Calculated properties

## RbAuC2 (rubidium gold carbide) (P4/mmm)
GGA-PBEsol results
ΔHf: 0.25 eV per atom

## NpOS (P4/nmm), (100) facet, 3.7 Å film
r²SCAN results
remark: doubtful: it includes the strain energy of another functional's geometry
surface formation energy: 0.41 J m⁻²

## cinnabar-type HgSe (P3221), point defect Re_Hg, 1 in 12
r2SCAN+rVV10 results
remark: doubtful: the moment doesn't fit the electron count, so bands are partly filled on this k-mesh
cell spin magnetic moment: 1.111 μB
highest spin magnetic moment among all atomic sites: 0.874 μB

## Ga2GeTe (I-42d), (110) surface, 16.8 Å film
HSE results
mean nearest-neighbour distance: 2.517 Å
extent of the slab's atomic coordinates along the surface normal: 15.71 Å
shortest interatomic distance: 2.434 Å